| formula | symmetry | theory | mean atomic volume [Å³/atom] |
|---|---|---|---|
| Zr6Fe2N | #14 | r²SCAN | 18.3 |
| NiHg4 | #229 | r²SCAN | 22.4 |
| Zr3Ni8Cu | R3m | r²SCAN | 13.1 |
| Rb2SrCd2Te4 | C2/m | r²SCAN+rVV10 | 37.1 |
| NiPt2 | C2/m | r²SCAN | 14.0 |
| SrPuNbO6 | #163 | r²SCAN | 15.4 |
| PdCrTiO6 | #102 | r²SCAN | 10.2 |
| Cu3Hf3S8 | #166 | r²SCAN | 19.4 |
| Sr11LaFe6Mo6O36 | P1 | r²SCAN+U | 12.4 |
| U3Al2Si3 | #108 | r²SCAN | 20.7 |
| Sr2FeAs2O6 | C2/m | r²SCAN+U | 14.3 |
| C30H18N6O4S12 | P-1 | r²SCAN+rVV10 | 12.2 |